Calculated properties

Au diffusion in bulk Ir
functional: DFT (PBEsol)
remark: the same calculation in r2SCAN missed its lab check
migration barrier of the Au_Ir–V_Ir complex: 2.77 eV